Computed values

formula & space group & theory & remark & alloy formation enthalpy from the Pmm2 parent compounds CdTiAlGa and LiTiAlGa [meV per atom] \\
\hline
orthorhombic LiCdTi$_2$Al$_2$Ga$_2$ & Fmm2, orthorhombic & LDA & doubtful: it includes the strain energy of another functional's geometry & -0.289 \\